Within r2SCAN, the B_Se defect in cubic ordered ZnSe0.25S0.75 (P-43m, No. 215) (alloy with an ordered atomic arrangement) is found to have a nearest-neighbour B–S distance, charge state +5 of 1.84 Å, a B displacement from the ideal lattice site, charge state +5 of 2.82 Å, a nearest-neighbour B–S distance, charge state +3 of 1.86 Å and a B displacement from the ideal lattice site, charge state +3 of 2.34 Å.